InGaZnO4 in the amorphous phase, O atom (bonded to 1 In, 1 Ga and 2 Zn; 2.80 Å from the defect) at interstitial H (charge -1; as a hydroxyl; nearest metals Ga at 2.3 Å, Ga at 2.4 Å, Ga at 2.7 Å, Zn at 2.7 Å and Zn at 2.7 Å)
functional: LAK on r²SCAN geometries
remark: such values missed their lab check; a learned potential made the glass; the structure isn't a minimum in HSE06; it may ionize in a larger cell; metals trap two of the electrons, and in HSE06 such forms are almost never as stable as charge +1; includes a lasting rearrangement of the glass
NQCC C_Q for ¹⁷O: -2.25 MHz